DFT results

When Tl8V2O9 (space group R-3m) is calculated with DFT (r2SCAN), the formation enthalpy is -1.4 eV atom⁻¹.